First-principles data

Within r2SCAN, Fe8Rh3Pd (space group I4/mmm) is found to have a net magnetic moment μ of 2.29 Bohr magnetons per atom.